Simulation summary

compound, case, theory, remark, segregation energy ΔE_seg from a bulk Mo substitutional site (negative if bound) [eV]
P at the Σ5 (001) twist grain boundary in bcc Mo, "solute in its most stable interstitial site, area per solute 0.99 nm²", r2SCAN, this method missed its lab check, -1.63